DFT results

rev-vdW-DF2//r2SCAN+rVV10 predicts that the removal of one surface atom as GaBr(g) on clean (110) surface of GaAs following HBr adsorption to a coverage of 6.7 molecules/nm² (periodic surface cell, 1.35 nm² in area) (remark: not checked against measurements; a rebuilt layer, which a real surface needn't reach; an upper bound) has a removal energy (at the easiest site found, with any ligands taken from the surface) of 1.64 eV.